Ag2ZnAl (space group P2/m, monoclinic)
functional: r²SCAN
Zn-site V_zz: -1.95 ×10²¹ V/m²
Zn-site field-gradient asymmetry parameter: 0.47
unsigned quadrupole coupling constant (QCC) of Zn: 5.75 MHz
position of the highest-frequency peak in the zinc NQR spectrum: 1.66 MHz
Al-site V_zz: -1.05 ×10²¹ V/m²
Al-site field-gradient asymmetry parameter: 0.36

Ca2FeMoO6 (space group C2/m, monoclinic)
functional: r²SCAN+U
Mo-site V_zz: 3.04 ×10²¹ V/m²
Mo-site field-gradient asymmetry parameter: 0.85
unsigned quadrupole coupling constant (QCC) of Mo: 1.62 MHz
position of the highest-frequency peak in the molybdenum NQR spectrum: 0.438 MHz